First-principles data

Calculations on amorphous Te38As36Ge26 with r2SCAN with HSE06's shift (remark: a learned potential made the glass; this method failed a lab check: Tauc gap, between like materials) yield a theoretical band gap energy by the Tauc method of 0.713 eV.
With r2SCAN with HSE06's shift, we obtain for amorphous HfO2-Y2O3 (33.3 mol% Y2O3, balance HfO2) (remark: a learned potential made the glass) a theoretical band gap energy by the Tauc method of 5.49 eV and a refractive index at 633 nm of 2.040.
Calculations on amorphous Hf0.33Y0.25Si0.24Zr0.18O0.77N0.74 with r2SCAN with HSE06's shift (remark: a learned potential made the glass) yield a theoretical band gap energy by the Tauc method of 3.55 eV and a refractive index at 633 nm of 2.285.
Calculations on amorphous Hf80Al20 oxide with r2SCAN with HSE06's shift (remark: a learned potential made the glass) yield a theoretical band gap energy by the Tauc method of 5.49 eV and a refractive index at 633 nm of 2.037.